Simulation summary

AlCo$_8$Zr$_3$ (space group R3m) by r2SCAN meta-GGA => intraband plasma frequency 2.66 eV, square root of the mean-square Fermi velocity 1.94 ×10⁵ m/s, electrical resistivity times electron MFP 16.4 ×10⁻¹⁶ Ω m², minimum plasma energy ħω_p 2.61 eV, largest principal plasma frequency 2.77 eV, product of bulk resistivity and mean free path (ρ$_{0λ}$) along the optimal axis 16.0 ×10⁻¹⁶ Ω m²